optB88-vdW//r²SCAN+rVV10 run on bare W(110), reaction [C2H3O2]* + HfCp2Me2 → Me* + [C2H3O2]Hf(C5H5)2Me* (HfCp2Me2 = bis(cyclopentadienyl)dimethylhafnium) at a full inhibitor layer of acetic acid (bound by AcOH → C2H3O2* + ½ H2; 7.4 per nm²), less one molecule per cell,, 1.48 nm² cell (remark: not checked against measurements; from a constrained structure, not a true saddle) finished: transition-state energy referenced to the reactants at infinite separation = 3.45 eV, activation barrier relative to the adsorbed state = 4.06 eV